compound; symmetry; theory; result
cobalt germanide (Co₂Ge); No. 62; DFT (r2SCAN); "root-mean-square Fermi velocity 2.84 10⁵ m/s; plasma frequency along a 3.15 eV; plasma frequency along b 3.74 eV; plasma frequency along c 2.81 eV"
intermetallic BaNi₂Al₉; No. 191; DFT (r2SCAN); "root-mean-square Fermi velocity 5.80 10⁵ m/s; plasma frequency along a 3.78 eV; plasma frequency along b 3.78 eV; plasma frequency along c 4.32 eV"
L12 Al₃Ti; No. 221; DFT (r2SCAN); "root-mean-square Fermi velocity 6.37 10⁵ m/s; plasma frequency along a 6.05 eV; plasma frequency along b 6.05 eV; plasma frequency along c 6.05 eV"
titanium nickel germanide (Ti₂Ni₃Ge); No. 194; DFT (r2SCAN); "root-mean-square Fermi velocity 2.31 10⁵ m/s; plasma frequency along a 2.51 eV; plasma frequency along b 2.51 eV; plasma frequency along c 4.02 eV"
intermetallic NiCu₂Zn; No. 123; DFT (r2SCAN); "root-mean-square Fermi velocity 8.11 10⁵ m/s; plasma frequency along a 6.61 eV; plasma frequency along b 6.61 eV; plasma frequency along c 4.53 eV"
copper antimonide (CuSb); No. 194; DFT (r2SCAN); "root-mean-square Fermi velocity 9.90 10⁵ m/s; plasma frequency along a 7.51 eV; plasma frequency along b 7.51 eV; plasma frequency along c 7.94 eV"
NiAs-type SnCu; No. 194; DFT (r2SCAN); "root-mean-square Fermi velocity 12.37 10⁵ m/s; plasma frequency along a 8.59 eV; plasma frequency along b 8.59 eV; plasma frequency along c 7.28 eV"
Lu2OsIr3; P63/mmc; DFT (r2SCAN); "root-mean-square Fermi velocity 3.23 10⁵ m/s; plasma frequency along a 3.13 eV; plasma frequency along b 3.13 eV; plasma frequency along c 4.51 eV"
GdPd2Al3; P6/mmm; DFT (r2SCAN); "root-mean-square Fermi velocity 6.35 10⁵ m/s; plasma frequency along a 4.76 eV; plasma frequency along b 4.76 eV; plasma frequency along c 5.05 eV"
intermetallic Hf₂CoAl₈; No. 123; DFT (r2SCAN); "root-mean-square Fermi velocity 6.20 10⁵ m/s; plasma frequency along a 5.23 eV; plasma frequency along b 5.23 eV; plasma frequency along c 2.25 eV"
G-phase Ni₁₆Nb₆Ge₇; -; DFT (r2SCAN); "root-mean-square Fermi velocity 1.58 10⁵ m/s; plasma frequency along a 1.80 eV; plasma frequency along b 1.80 eV; plasma frequency along c 1.80 eV"
B2 CoZr; -; DFT (r2SCAN); "root-mean-square Fermi velocity 5.64 10⁵ m/s; plasma frequency along a 5.11 eV; plasma frequency along b 5.11 eV; plasma frequency along c 5.11 eV"
lanthanum aluminum germanide (LaAl₃Ge₃); No. 148; DFT (r2SCAN); "root-mean-square Fermi velocity 2.36 10⁵ m/s; plasma frequency along a 0.54 eV; plasma frequency along b 0.54 eV; plasma frequency along c 0.36 eV"
cobalt gallium germanide (Co₄GaGe₃); No. 146; DFT (r2SCAN); "root-mean-square Fermi velocity 4.24 10⁵ m/s; plasma frequency along a 2.68 eV; plasma frequency along b 2.68 eV; plasma frequency along c 2.81 eV"
intermetallic TmCuAl; No. 189; DFT (r2SCAN); root-mean-square Fermi velocity 4.60 10⁵ m/s
intermetallic Fe₂Co₅Ni₅; No. 12; DFT (r2SCAN); "root-mean-square Fermi velocity 4.88 10⁵ m/s; plasma frequency along a 5.94 eV; plasma frequency along b 6.33 eV; plasma frequency along c 5.67 eV"
Ca2MnIr3; R-3m; DFT (r2SCAN); "root-mean-square Fermi velocity 2.51 10⁵ m/s; plasma frequency along a 2.77 eV; plasma frequency along b 2.77 eV; plasma frequency along c 2.30 eV"
intermetallic MnIr₃; No. 194; DFT (r2SCAN); "root-mean-square Fermi velocity 2.32 10⁵ m/s; plasma frequency along a 2.74 eV; plasma frequency along b 2.74 eV; plasma frequency along c 3.74 eV"
intermetallic MnIr₃Al₄; No. 47; DFT (r2SCAN); "root-mean-square Fermi velocity 5.38 10⁵ m/s; plasma frequency along a 5.13 eV; plasma frequency along b 4.24 eV; plasma frequency along c 3.30 eV"
L21 AlVCo₂; -; DFT (r2SCAN); "root-mean-square Fermi velocity 3.46 10⁵ m/s; plasma frequency along a 2.73 eV; plasma frequency along b 2.73 eV; plasma frequency along c 2.73 eV"
Fe3Co4Ge2; P-3m1; DFT (r2SCAN); "root-mean-square Fermi velocity 4.69 10⁵ m/s; plasma frequency along a 5.79 eV; plasma frequency along b 5.79 eV; plasma frequency along c 5.11 eV"
G-phase Ni₁₆Ti₆Ge₇; -; DFT (r2SCAN); "root-mean-square Fermi velocity 1.80 10⁵ m/s; plasma frequency along a 1.99 eV; plasma frequency along b 1.99 eV; plasma frequency along c 1.99 eV"
rhodium gallium silicide (Rh₄GaSi₃); No. 146; DFT (r2SCAN); "root-mean-square Fermi velocity 2.82 10⁵ m/s; plasma frequency along a 3.01 eV; plasma frequency along b 3.01 eV; plasma frequency along c 3.09 eV"
hafnium copper germanide (Hf₃Cu₄Ge₂); No. 189; DFT (r2SCAN); "root-mean-square Fermi velocity 3.19 10⁵ m/s; plasma frequency along a 2.44 eV; plasma frequency along b 2.44 eV; plasma frequency along c 2.43 eV"